CoRhGe (No. 62) | the learned potential PET-OMATPES, at its own relaxed structure and not DFT's | volume after relaxation with a machine learning potential: 12.91 Å3/atom | MLIP formation energy (MLIP-relaxed structures): -0.274 eV per atom | ΔE_MLIP vs. competing phases (all phases MLIP-relaxed): 102 meV per atom
CoMnO2 (No. 115) | r2SCAN+U | V/N: 12.5 Å3/atom
Ir3Te2I5 (No. 2) | HSE06 | calculated band-gap energy: 1.56 eV
YZrSb (No. 139) | r2SCAN+rVV10 | V/N: 25.1 Å3/atom
Ga2SeS2 (No. 44) | PBE | enthalpy of formation: -0.63 eV per atom
Pt2InSbS2 (No. 4) | r2SCAN | modulus of rigidity (G): 58 GPa | E: 149 GPa
Tl3NpF8 (I4/mmm) | r2SCAN | V/N: 18.9 Å3/atom
KAuTe (No. 63) | PBE | calculated direct band gap: 2.01 eV